rSCAN predicts that ZrNbSi (space group Ima2) has a density of electronic states g(E) within roughly 0.2 eV on either side of the Fermi level of 0.572 states/eV per atom. DFT-PBEsol predicts that NbZnPt2 (space group P4/mmm) has a density of electronic states g(E) within roughly 0.2 eV on either side of the Fermi level of 0.783 states/eV per atom, a mean Fermi speed of 3.300 10⁵ m/s, an isotropic shear modulus μ (Hill approximation) of 57.45 GPa, an isotropic Young's modulus in the Voigt–Reuss–Hill (VRH) scheme of 158.9 GPa, a C11 of 281.2 GPa and a C12 of 219.1 GPa. DFT-PBEsol predicts that B2 ZnMn has a magnetization M of 1.39 μB/atom. DFT-PBEsol gives AuBi3O6 (space group P2/m) (remark: without LO-TO splitting) a highest phonon wavenumber at q = 0 (without LO–TO splitting) of 595 1/cm. GFN1-xTB (tight binding) gives SnSi5 (space group I-4m2) (-1.5% uniaxial strain along [001]) a total energy per atom referenced to zero strain of 1.232 meV per atom and a σ (uniaxial, tension positive) of -1.114 GPa. DFT-PBEsol gives K3TeO3F3 (space group R3) a CBM effective mass of 0.77 mₑ. DFT-PBEsol gives Rb2AgTlI4 (space group P2/m) a formation enthalpy of -1.03 eV/atom. DFT-PBEsol predicts that Hf4FeNi (space group P4/mmm) (cell parameters taken from Ti4FeNi) (remark: without LO-TO splitting) has a highest phonon wavenumber at q = 0 (without LO–TO splitting) of 246 1/cm.